crystal  symmetry  theory  result
Ca2MnVO7  Cm  r²SCAN+U  me* at 5° from a 1.5 m₀; conduction-band effective mass along b 12 m₀; effective electron mass at 5° to the ab-plane normal 12 m₀
orthorhombic Mn₂(SO₃)(OH)₂  No. 62  r²SCAN+U  effective mass of electrons along the crystallographic a axis 1.5 m₀; electron effective mass along the c axis 2.0 m₀; conduction-band effective mass along b 2.1 m₀
hexagonal KSrBO₃  No. 194  r2SCAN meta-GGA  in-plane electron effective mass m*ab 0.66 m₀; electron effective mass along the c axis 0.38 m₀
orthorhombic Rb₂AgCaCl₅  No. 36  r²SCAN+rVV10  effective mass of electrons along the crystallographic a axis 0.44 m₀; electron effective mass along the c axis 0.48 m₀; conduction-band effective mass along b 0.58 m₀
Na2Sr3NpO6  C2/m  r2SCAN meta-GGA  effective mass of electrons along the crystallographic a axis 41 m₀
rhombohedral CdMnBr₄  No. 166  r²SCAN+U+rVV10  in-plane electron effective mass m*ab 0.31 m₀; electron effective mass along the c axis 0.38 m₀
rhombohedral BaHgO₂  No. 166  r2SCAN meta-GGA  in-plane electron effective mass m*ab 0.87 m₀; electron effective mass along the c axis 0.44 m₀
C6H8FNO2  P41  r²SCAN+rVV10  in-plane electron effective mass m*ab 4.1 m₀; electron effective mass along the c axis 3.2 m₀
C8H12Br2N5ORe  P-1  r²SCAN+rVV10  effective mass of electrons along the crystallographic a axis 6.4 m₀; effective electron mass at 6° to the ab-plane normal 28 m₀
orthorhombic C₃H₁₀CdCl₃N  No. 62  r²SCAN+rVV10  conduction-band effective mass along b 0.69 m₀; effective mass of electrons along the crystallographic a axis 0.90 m₀; electron effective mass along the c axis 1.1 m₀
monoclinic ZnMoO₄·H₂O  No. 15  r2SCAN meta-GGA  conduction-band effective mass along b 1.5 m₀; effective electron mass at 11° to the ab-plane normal 1.6 m₀; me* at 11° from a 1.8 m₀
orthorhombic Sr₂GaAsSe₅  No. 36  r²SCAN+rVV10  effective mass of electrons along the crystallographic a axis 0.17 m₀; electron effective mass along the c axis 1.2 m₀; conduction-band effective mass along b 2.2 m₀
orthorhombic K₂TlNbO₄  No. 42  r2SCAN meta-GGA  electron effective mass along the c axis 1.6 m₀; conduction-band effective mass along b 2.4 m₀; effective mass of electrons along the crystallographic a axis 4.1 m₀
C7H5CdN3S2  P21/c  r²SCAN+rVV10  CB effective mass me* at 18° from the a* direction 16 m₀; electron mass 18° off the c-axis 39 m₀; conduction-band effective mass along b 43 m₀
monoclinic C₁₁H₁₄N₂O₅  No. 4  r²SCAN+rVV10  effective mass of electrons along the crystallographic a axis 1.7 m₀; conduction-band effective mass along b 3.4 m₀
monoclinic RbMnSbTe₃  No. 11  r²SCAN+rVV10  conduction-band effective mass along b 0.16 m₀; CB effective mass me* at 14° from the a* direction 0.72 m₀; electron mass 14° off the c-axis 2.8 m₀
monoclinic Sr₂YPaAs₄  No. 10  r²SCAN+rVV10  electron m* at 3° relative to [101] 0.31 m₀; conduction-band effective mass along b 0.35 m₀; electron m* at 5° relative to [101̄] 1.7 m₀
Ag3Fe(CN)6  P-31m  r2SCAN meta-GGA  in-plane electron effective mass m*ab 4.7 m₀; electron effective mass along the c axis 1.6 m₀
tetragonal AgNi₂F₆  No. 136  r²SCAN+U  in-plane electron effective mass m*ab 1.4 m₀
monoclinic Rb₂H₂Te  No. 15  r²SCAN+rVV10  conduction-band effective mass along b 0.97 m₀; CB effective mass me* at 11° from the a* direction 1.0 m₀; electron mass 11° off the c-axis 1.2 m₀
triclinic C₁₃H₁₂BF₂N₃  No. 2  r²SCAN+rVV10  electron m* at 12° relative to [110] 2.5 m₀; electron m* at 18° relative to [11̄0] 8.8 m₀; effective electron mass at 5° to the ab-plane normal 17 m₀
monoclinic Rb₂SnH₄  No. 11  r2SCAN meta-GGA  me* at 5° from a 0.43 m₀; conduction-band effective mass along b 2.0 m₀; effective electron mass at 5° to the ab-plane normal 4.5 m₀
monoclinic Na₆Mg(SO₄)₄  No. 14  r2SCAN meta-GGA  me* at 11° from a 0.53 m₀; electron effective mass perpendicular to that direction 0.54 m₀
CdGa4Sb4S  R3m  r²SCAN+rVV10  in-plane electron effective mass m*ab 0.066 m₀; electron effective mass along the c axis 0.080 m₀